Simulation summary

crystal; space group; case; theory; remark; Fermi velocity averaged over the Fermi surface [×10⁵ m/s]
YPd2Si; Pnma; r2SCAN structure, axes c < b < a; r2SCAN with spin–orbit coupling; -; 3.50
cubic Rh3ScB; Pm-3m; structure optimized with r2SCAN; LAK; -; 3.36
orthorhombic NiLaSi2; Cmcm; r²SCAN geometry, c < a < b setting; HSE06 hybrid DFT; -; 7.05
orthorhombic Sn2PdCa; Cmcm; r2SCAN-optimized geometry with lattice parameters a < c < b; LAK; -; 8.37
tetragonal Ru2CaP2; I4/mmm; structure optimized with r2SCAN; DFT (PBEsol); -; 6.32
fcc aluminium; -; structure optimized with r2SCAN; r2SCAN meta-GGA; -; 16.6
orthorhombic WHfSi; Pnma; relaxed using the r2SCAN functional, b the shortest axis and c the longest; DFT (PBEsol); -; 4.32
epsilon-cobalt monosilicide; -; structure optimized with r2SCAN; LAK; -; 1.72
Sr3Ge2N2; P21/m; r2SCAN structure, axes b < a < c; DFT (PBEsol); -; 5.10
BiPdTe; P213; r2SCAN structure; HSE06 hybrid DFT; without dispersion, so weakly bound layers or chains may lie too far apart; 5.80
Bi2Te3-type indium sesquitelluride; -; structure optimized with r2SCAN; HSE06 hybrid DFT; without dispersion, so weakly bound layers or chains may lie too far apart; 5.23
PdBi; Cmc21; r2SCAN structure, axes b < a < c; LAK; -; 7.57
orthorhombic Sn2Lu; Cmcm; r²SCAN geometry, c < a < b setting; r2SCAN meta-GGA; -; 9.04
orthorhombic Ir4MgBa2Ge4; Cmcm; relaxed using the r2SCAN functional, b the shortest axis and c the longest; HSE06 hybrid DFT; -; 3.79
monoclinic Pd2Ca5; C2/c; r²SCAN geometry, b < c < a setting; DFT (PBEsol); -; 3.85
tetragonal PbPd2Lu2; P4/mbm; structure optimized with r2SCAN; LAK; -; 6.72
orthorhombic Al2NiY; Cmcm; r2SCAN-optimized geometry with lattice parameters a < c < b; r2SCAN with spin–orbit coupling; -; 5.53
orthorhombic Ga9Pt2Y3; Immm; r2SCAN-optimized geometry with lattice parameters a < b < c; LAK; -; 6.94
orthorhombic GaAu2; Cmc21; r2SCAN-optimized geometry with lattice parameters a < c < b; HSE06 hybrid DFT; -; 9.91
CaZn5; P6/mmm; r2SCAN structure; r2SCAN meta-GGA; -; 9.65
B2 AlIr; -; structure optimized with r2SCAN; r2SCAN meta-GGA; -; 9.29
monoclinic zirconium tritelluride (ZrTe3); P21/m; relaxed using the r2SCAN functional, b the shortest axis and c the longest; r2SCAN meta-GGA; without dispersion, so weakly bound layers or chains may lie too far apart; 5.23
tetragonal Be12Pd; I4/mmm; structure optimized with r2SCAN; r2SCAN meta-GGA; -; 6.76
cubic Zn3Ni2Si; Fd-3m; structure optimized with r2SCAN; HSE06 hybrid DFT; -; 7.93